DFT results

Q: What does r²SCAN ΔSCF on r²SCAN+rVV10 geometries give for a surface Mo atom (bonded to O and 10 Mo, and to O of the adsorbate; 1.2 Å below the adsorbate-free surface's top heavy atom; one of 2 alike) beside reacted N2O (split into N2 (on Mo) and O (on Mo)) on Mo(110)-(2×1)-O (θ = 1/2, 3-fold hollow sites) (coverage 0.89 per nm²) (remark: other products may be lower)?
A: The Fermi-referenced Mo 3d5/2 XPS binding energy calibrated to a single measured peak is 228.27 eV, the Mo 3d5/2 CLS relative to the substrate component is 0.37 eV, the initial-state part of BE(Mo 3d5/2) − BE(substrate Mo 3d5/2) is 0.45 eV and the Mo 3d5/2 final-state shift vs. the substrate line is -0.08 eV.